DFT results

MoReS$_3$Te (Pm) by SCAN+rVV10 → density of states within about 0.4 eV of the Fermi energy 0.558 states/eV per atom
ordered Mg$_{0.25}$Cd$_{0.75}$Se (P$\bar{4}$3m) by HSE06 hybrid DFT → electron effective mass 0.14 m_0
half-Heusler TiPtGe (F-43m), V substituting for Ge, 12.5% V by r2SCAN meta-GGA → lattice constant a 5.967 Å, mean dopant-site bond length (CN = 4) 2.528 Å, ΔV/V (per-atom volumes) 0.863 %
Ni$_2$SnY$_2$, (100) surface slab, about 7 Å thick (on the ordered crystal's own axes) by BEEF-vdW → density of states within about 0.2 eV of the Fermi energy 0.734 states/eV per atom
Cu$_3$Zr (0001) (P6$_3$/mmc), 6.3 Å film by EAM (force field) → surface energy γ 1.24 J m⁻²
As$_2$Cr$_2$Sr (I4/mmm), neutral vacant arsenic site, 25-atom cell by PBEsol+DMFT (remark: not the ground state) → maximum dynamically screened moment of a d shell in the paramagnetic state 3.904 μB, instantaneous d-shell moment (maximum over sites) 4.067 μB
Ga5NPAs3 (Imm2) by DFT (PBEsol) → Hill-averaged shear modulus G$_H$ 48.38 GPa, aggregate Young's modulus Y (VRH) 121.9 GPa, Poisson's ratio from the Hill-averaged bulk and shear moduli 0.259, calculated Vickers hardness (empirical relation) 7.306 GPa, polycrystalline longitudinal sound velocity 5.312 km s⁻¹, isotropic aggregate V$_S$ 3.028 km s⁻¹
AgAs$_2$PdSr (100) (P4/nmm), 8.8 Å film by MS-B86bl → workfunction 3.82 eV